At the PET-OMat-S (machine-learned potential) level, monoclinic ordered Ge₀.₅Si₂.₅PN₃ (No. 6) (remark: doubtful: the cell and its end members may not have kept one structure) shows an E_mix (ref. GeSi₅N₈ and GeSi₅P₈, both Pm) of 125.7 meV per atom.